Task: estimate the DFT (r2SCAN) result for HfNb2Au6 intermetallic (R-3m, no. 166).
Answer: worst-axis resistivity scaling figure of merit ρ0 × λ 29.5 ×10⁻¹⁶ Ω m²

Q: What does DFT (r2SCAN) give for Ag3Zn intermetallic (P63/mmc, no. 194)?
A: The worst-axis resistivity scaling figure of merit ρ0 × λ is 11.5 ×10⁻¹⁶ Ω m².

Q: What does DFT (r2SCAN) give for La2Ni2Ga intermetallic (P4/mbm, no. 127)?
A: The worst-axis resistivity scaling figure of merit ρ0 × λ is 17.6 ×10⁻¹⁶ Ω m².

Q: What does DFT (r2SCAN) give for La3AgAl2 (P4/mmm)?
A: The worst-axis resistivity scaling figure of merit ρ0 × λ is 26.7 ×10⁻¹⁶ Ω m².

Task: estimate the DFT (r2SCAN) result for barium palladium gallium silicide (Ba2Pd4Ga3Si) (P-4m2, no. 115).
Answer: worst-axis resistivity scaling figure of merit ρ0 × λ 44.2 ×10⁻¹⁶ Ω m²

Q: What does DFT (r2SCAN) give for NbV5Mo6 (Immm)?
A: The worst-axis resistivity scaling figure of merit ρ0 × λ is 8.81 ×10⁻¹⁶ Ω m².

Task: estimate the DFT (r2SCAN) result for WPt intermetallic (Pmma, no. 51).
Answer: worst-axis resistivity scaling figure of merit ρ0 × λ 23.4 ×10⁻¹⁶ Ω m²

Q: What does DFT (r2SCAN) give for Pt9ZnAl2 (P4/mmm)?
A: The worst-axis resistivity scaling figure of merit ρ0 × λ is 9.95 ×10⁻¹⁶ Ω m².

Task: estimate the DFT (r2SCAN) result for Ni12Sn3Te (P4/mmm).
Answer: worst-axis resistivity scaling figure of merit ρ0 × λ 66.1 ×10⁻¹⁶ Ω m²

Q: What does DFT (r2SCAN) give for magnesium ruthenium silicide (MgRu2Si) (Cmcm, no. 63)?
A: The worst-axis resistivity scaling figure of merit ρ0 × λ is 37.8 ×10⁻¹⁶ Ω m².

Q: What does r²SCAN+rVV10 give for CuIn2Se4 (C2/m)?
A: The worst-axis resistivity scaling figure of merit ρ0 × λ is 820 ×10⁻¹⁶ Ω m².

Task: estimate the DFT (r2SCAN) result for Ca4PtSn3 (Pmm2).
Answer: worst-axis resistivity scaling figure of merit ρ0 × λ 76.7 ×10⁻¹⁶ Ω m²

Task: estimate the DFT (r2SCAN) result for Li2TiIr2ZnGa2 (P-4m2, no. 115).
Answer: worst-axis resistivity scaling figure of merit ρ0 × λ 20.5 ×10⁻¹⁶ Ω m²

Task: estimate the DFT (r2SCAN) result for LaRh4Ga6 (P-6m2).
Answer: worst-axis resistivity scaling figure of merit ρ0 × λ 27.1 ×10⁻¹⁶ Ω m²

Q: What does DFT (r2SCAN) give for Sc6Ni5Pd intermetallic (Cmmm, no. 65)?
A: The worst-axis resistivity scaling figure of merit ρ0 × λ is 8.48 ×10⁻¹⁶ Ω m².

Q: What does DFT (r2SCAN) give for Sc2AuGe2 (P4/mbm)?
A: The worst-axis resistivity scaling figure of merit ρ0 × λ is 18.4 ×10⁻¹⁶ Ω m².

Task: estimate the DFT (r2SCAN) result for Y6Rh2C (P21/c).
Answer: worst-axis resistivity scaling figure of merit ρ0 × λ 47.5 ×10⁻¹⁶ Ω m²

Task: estimate the r²SCAN+rVV10 result for calcium bismuth oxide (Ca10Bi4O3) (I4/mmm, no. 139).
Answer: worst-axis resistivity scaling figure of merit ρ0 × λ 297 ×10⁻¹⁶ Ω m²

Q: What does DFT (r2SCAN) give for lanthanum protactinium oxide (La6PaO12) (R-3, no. 148)?
A: The worst-axis resistivity scaling figure of merit ρ0 × λ is 240 ×10⁻¹⁶ Ω m² and the degree of spin polarization of the current is -100 %.

Q: What does DFT (r2SCAN) give for lanthanum palladium germanide (LaPd3Ge2) (P63/mmc, no. 194)?
A: The worst-axis resistivity scaling figure of merit ρ0 × λ is 24.9 ×10⁻¹⁶ Ω m².

Q: What does DFT (r2SCAN) give for silver scandium tin selenide (Ag3Sc2SnSe6) (C2/m, no. 12)?
A: The worst-axis resistivity scaling figure of merit ρ0 × λ is 144 ×10⁻¹⁶ Ω m².

Q: What does DFT (r2SCAN) give for barium palladium tin antimonide (Ba2Pd6SnSb) (C2/m, no. 12)?
A: The worst-axis resistivity scaling figure of merit ρ0 × λ is 44.8 ×10⁻¹⁶ Ω m².

Q: What does DFT (r2SCAN) give for YRhZn intermetallic (Pnma, no. 62)?
A: The worst-axis resistivity scaling figure of merit ρ0 × λ is 27.3 ×10⁻¹⁶ Ω m².

Task: estimate the r²SCAN+rVV10 result for ScGeTe3 (P21/m, no. 11).
Answer: worst-axis resistivity scaling figure of merit ρ0 × λ 148 ×10⁻¹⁶ Ω m²